CHCHCHCHCHCHO* + O* → CHCHCCHCHCHO* + OH* on Rh(100); RPBE//rev-vdW-DF2; activation barrier from the separately adsorbed reactants: 1.54 eV
reaction NH3* + Br* → NH2* + HBr* on Mo(321) precovered with 6.3 Br per nm², 1.11 nm² cell; optB88-vdW//rev-vdW-DF2 (remark: the same calculation in rev-vdW-DF2 missed its lab check on clean surfaces' barriers; the layer rearranges into a higher form than its reference, and a lower one may exist); activation barrier from the separately adsorbed reactants: 1.70 eV
reaction Ir(CH2CHCHCH2)(Cp)* + O* → Ir(CH2CHCHCH2)* + cyclo[CH(O)CHCHCHCH]* on Ir(211); r2SCAN+rVV10//rev-vdW-DF2 (remark: the same calculation in rev-vdW-DF2 missed its lab check; the path may rise further; a lower minimum lies just before the saddle; only an estimate, as no saddle converged); activation barrier from the separately adsorbed reactants: 2.40 eV
reaction Cu(CH3)* + H* → Cu* + CH4* on Al/Cu-terminated θ-CuAl2(101); rev-vdW-DF2 (remark: this method missed its lab check); activation barrier from the separately adsorbed reactants: 1.16 eV